We ran r2SCAN+rVV10 + harmonic transition-state theory on rescaled r2SCAN geometries and vibrations on phosphorus diffusing interstitially in NTi2 (P42/mnm) (in its stable configuration P displaces N and occupies its site, along [001], where diffusion is fastest, PH3 and H2 partial pressures of 1 bar each, dilute limit assumed, compound formation neglected) (remark: not checked against measurements; the lowest interstitial has a host atom off its site, which may take a high barrier to reach; in the undisturbed crystal it would dissolve less, bind to vacancies more strongly and perhaps move faster; one saddle of the network is mostly a move of host atoms, with an assumed prefactor; a lower path may have been missed; reaching this path from the most stable site may cost more) and found that its log₁₀ of the permeability Φ (atoms m⁻¹ s⁻¹) at 100 °C is 7.7 and its log₁₀ of the permeability Φ (atoms m⁻¹ s⁻¹) at 400 °C is 14.0.
We ran r2SCAN+rVV10 + harmonic transition-state theory on rescaled r2SCAN geometries and vibrations on bromine diffusing interstitially in MoN (Pnma) (in its stable configuration Br displaces N and occupies its site, along [010], where diffusion is fastest, HBr and H2 partial pressures of 1 bar each, dilute limit assumed, compound formation neglected) (remark: not checked against measurements; the defect's cell may have distorted, which slightly raises its energy; the small cell strains the interstitial, raising its energy; the small cell strains the saddle, raising its energy; the barrier along one axis is at rougher settings; one hop wasn't confirmed by a DFT saddle, so a barrier may be higher; a lower path may have been missed) and found that its log₁₀ of the permeability Φ (atoms m⁻¹ s⁻¹) at 100 °C is -163.9, its log₁₀ of the permeability Φ (atoms m⁻¹ s⁻¹) at 400 °C is -83.7 and its log₁₀ of the permeability Φ (atoms m⁻¹ s⁻¹) at 800 °C is -46.4.
When oxygen diffusing interstitially in Si2Zr (Cmcm) (H2O/H2 atmosphere with 1 bar of each gas, along the fastest direction [100], extrapolated from the dilute regime assuming no compound forms) is calculated with r2SCAN+rVV10 + harmonic transition-state theory on rescaled r2SCAN geometries and vibrations (remark: not checked against measurements; an unconverged hop may be higher), the log₁₀ of the permeability Φ (atoms m⁻¹ s⁻¹) at 100 °C is -0.8, the log₁₀ of the permeability Φ (atoms m⁻¹ s⁻¹) at 400 °C is 8.6 and the log₁₀ of the permeability Φ (atoms m⁻¹ s⁻¹) at 800 °C is 13.1.
When carbon diffusing interstitially in NNb (P-6m2) (C replacing N at rest, the N atom expelled, fastest in-plane direction of (001), 1 bar CH4 + 1 bar H2, ideal dilute solution, no compound phase) is calculated with r2SCAN+rVV10 + harmonic transition-state theory on rescaled r2SCAN geometries and vibrations (remark: not checked against measurements), the log₁₀ of the permeability Φ (atoms m⁻¹ s⁻¹) at 100 °C is -82.3, the log₁₀ of the permeability Φ (atoms m⁻¹ s⁻¹) at 400 °C is -33.1 and the log₁₀ of the permeability Φ (atoms m⁻¹ s⁻¹) at 800 °C is -10.0.
We ran PBEsol + harmonic transition-state theory on rescaled r2SCAN geometries and vibrations on Cl migration by the interstitial mechanism in Ti2AlN (P63/mmc) (in the fastest direction, within the (001) plane, under 1 bar each of HCl and H2, as if the solution stayed dilute and no compound formed) (remark: not checked against measurements; one saddle of the network is mostly a move of host atoms, with an assumed prefactor) and found that its log₁₀ of the permeability Φ (atoms m⁻¹ s⁻¹) at 100 °C is -38.0, its log₁₀ of the permeability Φ (atoms m⁻¹ s⁻¹) at 400 °C is -13.5 and its log₁₀ of the permeability Φ (atoms m⁻¹ s⁻¹) at 800 °C is -2.1.
We ran r2SCAN + harmonic transition-state theory on Cl migration by the interstitial mechanism in Nb4N3 (I4/mmm) (on the way Cl takes a site of N and pushes that atom out, in the fastest direction, along [001], under 1 bar of Cl2, as if the solution stayed dilute and no compound formed) (remark: not checked against measurements; the small cell strains the saddle, raising its energy; a lower path may have been missed) and found that its log₁₀ of the permeability Φ (atoms m⁻¹ s⁻¹) at 100 °C is -72.1, its log₁₀ of the permeability Φ (atoms m⁻¹ s⁻¹) at 400 °C is -32.0 and its log₁₀ of the permeability Φ (atoms m⁻¹ s⁻¹) at 800 °C is -13.4.
When iodine diffusing interstitially in RhSi (Pnma) (in its stable configuration I displaces Si and occupies its site, along [010], where diffusion is fastest, HI and H2 partial pressures of 1 bar each, dilute limit assumed, compound formation neglected) is calculated with PBEsol + harmonic transition-state theory on rescaled r2SCAN geometries and vibrations (remark: not checked against measurements; the lowest interstitial has a host atom off its site, which may take a high barrier to reach; the small cell strains the interstitial, raising its energy; the small cell strains the saddle, raising its energy; one saddle of the network is mostly a move of host atoms, with an assumed prefactor; a lower path may have been missed), the log₁₀ of the permeability Φ (atoms m⁻¹ s⁻¹) at 100 °C is -99.7, the log₁₀ of the permeability Φ (atoms m⁻¹ s⁻¹) at 400 °C is -47.8 and the log₁₀ of the permeability Φ (atoms m⁻¹ s⁻¹) at 800 °C is -23.6.
We ran PBEsol + harmonic transition-state theory on rescaled r2SCAN geometries and vibrations on bromine diffusing interstitially in Al (Fm-3m) (HBr/H2 atmosphere at 1 bar per gas, treated as a dilute solid solution with no compound precipitation) (remark: not checked against measurements; the small cell strains the interstitial, raising its energy; the small cell strains the saddle, raising its energy; the barrier differs much at the rougher settings that chose the path) and found that its log₁₀ of the permeability Φ (atoms m⁻¹ s⁻¹) at 100 °C is -47.1, its log₁₀ of the permeability Φ (atoms m⁻¹ s⁻¹) at 400 °C is -18.3 and its log₁₀ of the permeability Φ (atoms m⁻¹ s⁻¹) at 800 °C is -4.8.
When sulfur diffusing interstitially in Si2Ti (Cmcm) (via kick-out of Si by S, along the fastest direction [001], p(S2) = 1 bar, assuming a dilute solution and no compound formation) is calculated with r2SCAN + harmonic transition-state theory (remark: not checked against measurements; an unconverged hop may be higher), the log₁₀ of the permeability Φ (atoms m⁻¹ s⁻¹) at 100 °C is -52.4, the log₁₀ of the permeability Φ (atoms m⁻¹ s⁻¹) at 400 °C is -21.3 and the log₁₀ of the permeability Φ (atoms m⁻¹ s⁻¹) at 800 °C is -6.8.
When chlorine diffusing interstitially in NNb2 (P-31m) (Cl replacing N at rest, the N atom expelled, fastest in-plane direction of (001), 1 bar HCl + 1 bar H2, ideal dilute solution, no compound phase) is calculated with RPBE + harmonic transition-state theory on rescaled r2SCAN geometries and vibrations (remark: not checked against measurements; the lowest interstitial has a host atom off its site, which may take a high barrier to reach; in the undisturbed crystal it would dissolve less, bind to vacancies more strongly and perhaps move faster; the small cell strains the saddle, raising its energy; reaching this path from the most stable site may cost more), the log₁₀ of the permeability Φ (atoms m⁻¹ s⁻¹) at 100 °C is -66.0, the log₁₀ of the permeability Φ (atoms m⁻¹ s⁻¹) at 400 °C is -29.3 and the log₁₀ of the permeability Φ (atoms m⁻¹ s⁻¹) at 800 °C is -12.2.
When chlorine diffusing interstitially in MoSi2 (I4/mmm) (Cl replacing and ejecting Si, fastest direction in the (001) plane, under 1 bar HCl + 1 bar H2, assuming dilute solution and no compound) is calculated with r2SCAN+rVV10 + harmonic transition-state theory on rescaled r2SCAN geometries and vibrations (remark: not checked against measurements; one saddle of the network is mostly a move of host atoms, with an assumed prefactor), the log₁₀ of the permeability Φ (atoms m⁻¹ s⁻¹) at 100 °C is -122.8, the log₁₀ of the permeability Φ (atoms m⁻¹ s⁻¹) at 400 °C is -60.3 and the log₁₀ of the permeability Φ (atoms m⁻¹ s⁻¹) at 800 °C is -31.2.
When phosphorus diffusing interstitially in CTi (Fm-3m) (P replacing C at rest, the C atom kicked out, gas reference P2 at 1 bar, dilute, no compounds formed) is calculated with PBEsol + harmonic transition-state theory on rescaled r2SCAN geometries and vibrations (remark: not checked against measurements; the lowest interstitial has a host atom off its site, which may take a high barrier to reach; in the undisturbed crystal it would dissolve less, bind to vacancies more strongly and perhaps move faster; a lower path may have been missed; reaching this path from the most stable site may cost more), the log₁₀ of the permeability Φ (atoms m⁻¹ s⁻¹) at 100 °C is -68.8, the log₁₀ of the permeability Φ (atoms m⁻¹ s⁻¹) at 400 °C is -30.2 and the log₁₀ of the permeability Φ (atoms m⁻¹ s⁻¹) at 800 °C is -12.3.
When phosphorus diffusing interstitially in Pt (Fm-3m) (PH3/H2 atmosphere at 1 bar per gas, treated as a dilute solid solution with no compound precipitation) is calculated with RPBE + harmonic transition-state theory on rescaled r2SCAN geometries and vibrations (remark: not checked against measurements; run without spin, though r2SCAN would give the crystal moments; the small cell strains the saddle, raising its energy), the log₁₀ of the permeability Φ (atoms m⁻¹ s⁻¹) at 100 °C is 2.3 and the log₁₀ of the permeability Φ (atoms m⁻¹ s⁻¹) at 400 °C is 11.5.
We ran r2SCAN + harmonic transition-state theory on fluorine diffusing interstitially in B2Ti (P6/mmm) (1 bar F2 atmosphere, fastest transport direction, lying in the (001) plane, ideal dilute solution assumed, compound formation excluded) (remark: not checked against measurements) and found that its log₁₀ of the permeability Φ (atoms m⁻¹ s⁻¹) at 100 °C is -49.1, its log₁₀ of the permeability Φ (atoms m⁻¹ s⁻¹) at 400 °C is -19.2 and its log₁₀ of the permeability Φ (atoms m⁻¹ s⁻¹) at 800 °C is -5.3.
When Br migration by the interstitial mechanism in TiAl3 (I4/mmm) (at rest Br takes a site of Al and pushes that atom out, in the fastest direction, within the (001) plane, under 1 bar of Br2, as if the solution stayed dilute and no compound formed) is calculated with PBEsol + harmonic transition-state theory on rescaled r2SCAN geometries and vibrations (remark: not checked against measurements; one saddle of the network is mostly a move of host atoms, with an assumed prefactor), the log₁₀ of the permeability Φ (atoms m⁻¹ s⁻¹) at 100 °C is -53.0, the log₁₀ of the permeability Φ (atoms m⁻¹ s⁻¹) at 400 °C is -21.8 and the log₁₀ of the permeability Φ (atoms m⁻¹ s⁻¹) at 800 °C is -7.2.
When fluorine diffusing interstitially in N2TaTi (I41/amd) (approximately isotropic, value for the fastest direction, HF and H2 at 1 bar each, hypothetical dilute solid solution with no compound phases) is calculated with r2SCAN+rVV10 + harmonic transition-state theory on rescaled r2SCAN geometries and vibrations (remark: not checked against measurements; the real crystal is probably full of vacancies, unlike this ideal one), the log₁₀ of the permeability Φ (atoms m⁻¹ s⁻¹) at 100 °C is -49.1, the log₁₀ of the permeability Φ (atoms m⁻¹ s⁻¹) at 400 °C is -19.3 and the log₁₀ of the permeability Φ (atoms m⁻¹ s⁻¹) at 800 °C is -5.4.
We ran RPBE + harmonic transition-state theory on rescaled r2SCAN geometries and vibrations on bromine diffusing interstitially in Si3Ti5 (P63/mcm) (HBr/H2 atmosphere with 1 bar of each gas, along the fastest direction [001], extrapolated from the dilute regime assuming no compound forms) (remark: not checked against measurements; one saddle of the network is mostly a move of host atoms, with an assumed prefactor) and found that its log₁₀ of the permeability Φ (atoms m⁻¹ s⁻¹) at 100 °C is -29.3, its log₁₀ of the permeability Φ (atoms m⁻¹ s⁻¹) at 400 °C is -9.2 and its log₁₀ of the permeability Φ (atoms m⁻¹ s⁻¹) at 800 °C is 0.3.
When sulfur diffusing interstitially in Mo3Si (Pm-3n) (H2S/H2 atmosphere at 1 bar per gas, treated as a dilute solid solution with no compound precipitation) is calculated with RPBE + harmonic transition-state theory on rescaled r2SCAN geometries and vibrations (remark: not checked against measurements), the log₁₀ of the permeability Φ (atoms m⁻¹ s⁻¹) at 100 °C is -61.7, the log₁₀ of the permeability Φ (atoms m⁻¹ s⁻¹) at 400 °C is -25.2 and the log₁₀ of the permeability Φ (atoms m⁻¹ s⁻¹) at 800 °C is -8.1.
We ran r2SCAN+rVV10 + harmonic transition-state theory on rescaled r2SCAN geometries and vibrations on iodine diffusing interstitially in RuSi (Pm-3m) (ground state I on a Si site with the Si atom pushed out, 1 bar each of HI and H2, dilute limit, no compound formation) (remark: not checked against measurements; the small cell strains the interstitial, raising its energy; the small cell strains the saddle, raising its energy; one saddle of the network is mostly a move of host atoms, with an assumed prefactor) and found that its log₁₀ of the permeability Φ (atoms m⁻¹ s⁻¹) at 100 °C is -176.7, its log₁₀ of the permeability Φ (atoms m⁻¹ s⁻¹) at 400 °C is -90.5 and its log₁₀ of the permeability Φ (atoms m⁻¹ s⁻¹) at 800 °C is -50.4.
We ran PBEsol + harmonic transition-state theory on rescaled r2SCAN geometries and vibrations on oxygen diffusing interstitially in CMo2 (Pbcn) (along the fastest direction [001], p(O2) = 1 bar, assuming a dilute solution and no compound formation) (remark: not checked against measurements; the lowest interstitial has a host atom off its site, which may take a high barrier to reach; in the undisturbed crystal it would dissolve less, bind to vacancies more strongly and perhaps move faster; reaching this path from the most stable site may cost more; beyond the dilute limit, so only a formal value) and found that its log₁₀ of the permeability Φ (atoms m⁻¹ s⁻¹) at 100 °C is 10.3.